DFT results

Crystal  Case  Method  Remark  Result
reaction COH* → OH* + C* on Al-terminated D023-ZrAl3(110)  -  rev-vdW-DF2  not checked against measurements  reaction energy (each species adsorbed separately) -2.01 eV
dissociation of adsorbed HCl into Cl* and H* on Ir(111) at a Cl precoverage of 7.8 nm⁻²  slab area 1.03 × 10⁻¹⁴ cm² per cell  optB88-vdW//rev-vdW-DF2  not checked against measurements; the search may have missed a lower arrangement of the layer  reaction energy (each species adsorbed separately) -0.03 eV
decomposition of surface-bound RhH(CO)4 to surface-bound Rh(CO)4 and hydrogen adatom on Rh(111)  -  rev-vdW-DF2  this method puts whole depositions too far uphill; a bond is so stretched that an adsorbate may be little more than its pieces; a ligand is bound by another atom than usual  reaction energy (each species adsorbed separately) -0.87 eV
mono-H-terminated Ge(111), one H per top-layer Ge  etch step (*Ge)GeF3 + F(g) → *Ge• + GeF4(g) (F• breaking the last Ge-Ge back bond), periodic surface cell, 1.25 nm² in area  rev-vdW-DF2//r2SCAN+rVV10  not checked against measurements; its electronic state is in doubt  reaction energy (from the separated reactants to the separated products) -2.80 eV